Li2Pd3P in R-3m by r²SCAN → reflection dip wavelength λ_dip 660 nm, R_min at the reflectivity dip 40 %